Computed values

Task: estimate the r2SCAN on r2SCAN+rVV10 geometries result for one HF molecule in amorphous As2Se3 (remark: not checked against measurements; a learned potential made the glass).
Answer: median lowest-site insertion energy E_ins (5 cells, free-gas reference, negative = bound) -0.39 eV

Task: estimate the rev-vdW-DF2 on r2SCAN+rVV10 geometries result for one He atom in amorphous La2Si2O7 (remark: not checked against measurements; a learned potential made the glass).
Answer: median lowest-site insertion energy E_ins (5 cells, free-gas reference, negative = bound) 0.05 eV

Task: estimate the rev-vdW-DF2 on r2SCAN+rVV10 geometries result for one Ar atom in MgSiO₃ with an amorphous structure (remark: not checked against measurements; a learned potential made the glass).
Answer: median lowest-site insertion energy E_ins (5 cells, free-gas reference, negative = bound) 0.47 eV

Task: estimate the rev-vdW-DF2 on r2SCAN+rVV10 geometries result for one He atom in MgAl₂O₄ with an amorphous structure (remark: not checked against measurements; a learned potential made the glass).
Answer: median lowest-site insertion energy E_ins (5 cells, free-gas reference, negative = bound) 0.22 eV

Task: estimate the PBE0-D3(BJ) on r2SCAN+rVV10 geometries result for one H2O molecule in ZnSnO₃ with an amorphous structure (remark: not checked against measurements; a learned potential made the glass; for the intact gas, which may also react with the glass; in some cells the energy may include a settling of the glass, or a lower site may be missing).
Answer: median lowest-site insertion energy E_ins (3 cells, free-gas reference, negative = bound) -0.44 eV

Q: What does rev-vdW-DF2 on r2SCAN+rVV10 geometries give for one CH4 molecule in GeS₂ with an amorphous structure (remark: not checked against measurements; a learned potential made the glass)?
A: The median lowest-site insertion energy E_ins (5 cells, free-gas reference, negative = bound) is -0.28 eV.

Task: estimate the r2SCAN on r2SCAN+rVV10 geometries result for one He atom in amorphous Y2O3 (remark: not checked against measurements; a learned potential made the glass; in some cells counted from a lower form of the glass).
Answer: median lowest-site insertion energy E_ins (5 cells, free-gas reference, negative = bound) 0.30 eV

Q: What does PBE0-D3(BJ) on r2SCAN+rVV10 geometries give for one triplet O2 molecule in Nb₂O₅ with an amorphous structure (remark: not checked against measurements; a learned potential made the glass; the search can miss sites where the gas takes an electron or reacts; in some cells counted from a lower form of the glass)?
A: The median lowest-site insertion energy E_ins (5 cells, free-gas reference, negative = bound) is 0.02 eV.